1. zincblende cadmium telluride, defect pair of F on the Te site and a Cd-site vacancy, charge +1, Cs symmetry: RPBE at r2SCAN's lattice (remark: the structure may be metastable in r2SCAN) average distance between the defect F and its 2 neighbouring Cd atoms in a supercell of 64 lattice sites sampled at a single k-point 2.253 Å